Simulation summary

With r2SCAN, we obtain for La vacancy in Al2La [Fd-3m] (remark: this method missed its lab check on diffusion in compounds) a migration barrier of 0.65 eV and an activation energy of diffusion, formation plus migration (stoichiometric crystal at 300 °C) of 2.02 eV.
With scalar-relativistic MP2, we obtain for an isolated pair of neutral Al and Sc atoms (lowest electronic state found, head-on collision, by centre-of-mass energy) (remark: not checked against measurements) a distance of closest approach (at 1000 eV) of 0.4264 Å and a distance of closest approach (at 3000 eV) of 0.2689 Å.
With r²SCAN+rVV10, we obtain for a free-standing ZrO₂ slab (parent phase: polar orthorhombic Pca21, orientation: (101), cation layers: 8) (polar axis [001], H₂O-covered surfaces (4 H₂O/37 Å² each)) (remark: not checked against measurements; it may have no barrier to the lower form; only metastable) a change from the bulk in the spacing between cation layers 7 and 8 (counted from the polarization's positive face) of 2.0 %.
With HSE06, we obtain for Ga replacing Si in β-silicon nitride (N↑ − N↓ equivalent to 1 μB at q = 0 and 0 μB at q = -1) (remark: such energies were too low in their lab check) a vertical emission energy if radiative (electron capture at charge 0) of 4.26 eV and a vertical photoionization energy (hole release from charge 0) of 1.51 eV.
Calculations on gaseous Si(NH2)3 (name: triamidosilicon) with binary-encounter-Bethe (BEB) theory on Hartree-Fock orbitals with an ωB97M-V threshold (remark: not checked against measurements) yield a total electron-impact ionization cross section at 50 eV of 10.4 Å², a total electron-impact ionization cross section at 70 eV of 11.0 Å², a total electron-impact ionization cross section at 100 eV of 10.6 Å², a total electron-impact ionization cross section at 200 eV of 8.45 Å², a total electron-impact ionization cross section at 500 eV of 4.95 Å² and a total electron-impact ionization cross section at 1000 eV of 3.00 Å².
Calculations on an isolated pair of neutral O and Pb atoms (lowest electronic state found, spin-unrestricted) with scalar-relativistic r²SCAN yield a net number of unpaired spins (0.2 Å apart) of 2, a net number of unpaired spins (0.25 Å apart) of 2, a net number of unpaired spins (0.3 Å apart) of 2, a net number of unpaired spins (0.35 Å apart) of 2, a net number of unpaired spins (0.4 Å apart) of 2 and a net number of unpaired spins (0.45 Å apart) of 2.
With optB88-vdW//rev-vdW-DF2, we obtain for the reaction Ti(C6H6)(NH3)* → Ti(C6H6)(NH2)* + H* on N/Ti-terminated TiN(100) (remark: the same calculation in rev-vdW-DF2 missed its lab check) an activation barrier from the adsorbed reactant of 0.41 eV.
With r²SCAN-D4//ωB97X-D3(BJ), we obtain for the gas-phase dissociative electron attachment e⁻ + SOF2 → SF2⁻ + O (remark: not checked against measurements) a thermochemical threshold energy at 0 K of 4.06 eV.
Calculations on a (111) superlattice of perovskite SrTiO3 and SrHfO3 (3 and 1 cation planes in turn, stress-free, space group P-1) with PBEsol (remark: not checked against measurements) yield a lowest zone-center optical phonon (40-atom cell, no LO-TO splitting) of 40 cm-1 and a highest zone-center optical phonon (40-atom cell, no LO-TO splitting) of 840 cm-1.
Calculations on a Zn atom (bonded to 6 O; 2.67 Å from the defect) at an O vacancy holding two H (charge +2; as one H on metal and a hydroxyl; the missing O was bonded to 3 In and 1 Ga; nearest metals Ga at 1.8 Å, In at 2.3 Å, In at 2.5 Å, In at 2.5 Å and Ga at 3.6 Å) in amorphous In-Ga-Zn oxide (In:Ga:Zn = 2:1:2) with LAK on r²SCAN geometries (remark: such values missed their lab check; a learned potential made the glass) yield a quadrupole coupling C_Q of ⁶⁷Zn of 16.0 MHz.
Calculations on (001)-oriented polar orthorhombic Hf₀.₅Zr₀.₅O₂ (space group Pca2_1) between short-circuited (110)-oriented niobium electrodes (8 cation planes thick, ordered alloy, bcc Nb strained to fit the film, abrupt single-domain model, polarization counted from cubic fluorite, at the interface that the polarization points toward) with r²SCAN+rVV10 (remark: not checked against measurements; the film reconstructed here) yield an areal density of contacts from the film's O to the electrode's Nb of 15.1 per nm², a shortest length of contacts from the film's O to the electrode's Nb of 2.09 Å, a mean length of contacts from the film's O to the electrode's Nb of 2.27 Å, an areal density of contacts from the film's Zr to the electrode's Nb of 16.4 per nm², a shortest length of contacts from the film's Zr to the electrode's Nb of 2.84 Å and a mean length of contacts from the film's Zr to the electrode's Nb of 3.27 Å.
With PBEsol, we obtain for interfacial diffusion of H along the Ti-terminated Rh(111)–TiN(111) coincidence boundary (coincidence-site match of 16:13 surface cells, θ = 13.9°, TiN strain -0.4%, -0.4%) (remark: the same calculation in r2SCAN missed its lab check; an idealized interface) an energy of the substitutional H above the most stable state of H there of 1.36 eV and an energy of the interstitial H above the most stable state of H there of 0.00 eV.